Simulation summary

Task: estimate the GGA-PBEsol result for ZnLiSbO4 in I-4, tetragonal.
Answer: effective mass of electrons 0.39 mₑ

Task: estimate the r²SCAN result for Ga5N4Sb in R3m.
Answer: volume per atom 14.6 Å³ per atom